formula  space group  case  experiment  theory  result
MgGa2PbN4  I-42m  -  -  r²SCAN+rVV10  electron effective mass 0.12 electron masses
SnPS$_3$  R$\bar{3}$  uniaxial [11$\bar{2}$0] strain of -2%  unstrained SnPS3 (monoclinic, Pc): density = 3.574 g/cm³ (single crystal, calculated from X-ray cell)  r²SCAN+rVV10  lattice constant c 19.20 Å; density 3.388 g/cm³; mean distance to the nearest neighbour 2.189 Å; shortest distance from P to its first shell of neighbours 2.017 Å; longest distance from P to its first shell of neighbours 2.212 Å; mean transverse strain 1.115 %